DFT results

We ran HISS on ordered Mg0.5Hg0.5Te [Pmn21] and found that its calculated smallest direct gap is 1.466 eV.

We ran HSE on IrVNb2 [Ama2] and found that its incompressibility is 249 GPa.

When ZrCuIn [P63/mmc] is calculated with PET-OMAD-S (machine-learned potential), the Voigt–Reuss–Hill shear modulus is 33.17 GPa, the Young's modulus E in the Hill approximation is 90.49 GPa, the C11 is 160.4 GPa, the C12 is 124.4 GPa, the C13 is 56.38 GPa and the C33 is 203.1 GPa.

When Cu4Rh [I4/m] is calculated with MACE-MPA-0 (machine-learned potential), the formation energy is 0.0 eV/atom.

When Cs2GeCl5Br [I4mm] is calculated with PBEsol+D3, the Debye temperature ΘD from the average sound velocity is 171.4 K.

We ran r²SCAN on ordered Cd0.2Zn0.8S [R3m] and found that its lowest zone-centre optic mode frequency (negative when imaginary) is 38.29 cm⁻¹, its ε∞ (isotropic average) is 5.457, its long-wavelength refractive index n∞ averaged over polarisation directions is 2.336 and its extraordinary minus ordinary refractive index is 0.030. In experiments on Cd0.2Zn0.8S (alloy), the electronic permittivity is 5.1 (infrared reflection).

We ran r²SCAN on Ba4CuAu [P2/m] and found that its calculated VBM–CBM gap is 0.0 eV.

We ran r²SCAN on CdSnAs2 [P-4m2] (-1.2% biaxial strain in the (001) plane) and found that its atomic volume is 28 Å³/atom.

When TiSi3C4 [R3m] (external pressure of 4 GPa) is calculated with r²SCAN (remark: without LO-TO splitting), the maximum zone-center phonon frequency (no LO-TO splitting) is 892 cm⁻¹.

We ran GGA-PBEsol on Fr3HBrCl [C2/m] and found that its Voigt–Reuss–Hill shear modulus is 5.58 GPa, its Young's modulus E in the Hill approximation is 14.28 GPa, its highest Γ-point phonon frequency of the simulation cell is 535.6 cm⁻¹, its alloy formation enthalpy from the P-3m1 parent compounds Fr3HCl2 and Fr3HBr2 is 2.688 meV atom⁻¹, its Voigt-Reuss-Hill Poisson ratio ν_VRH is 0.280 and its longitudinal wave velocity of the polycrystalline aggregate is 1.876 km/s.

When Ca5As7P [Cm] is calculated with r²SCAN (remark: doubtful), the ε∞ (isotropic average) is 9.927 and the long-wavelength refractive index n∞ averaged over polarisation directions is 3.151.

When In5NP2As2 [R3m] (external pressure of 2 GPa) is calculated with PET-MAD-S 1.6+D3(BJ) (machine-learned potential) (remark: without LO-TO splitting), the maximum zone-center phonon frequency (no LO-TO splitting) is 538 cm⁻¹.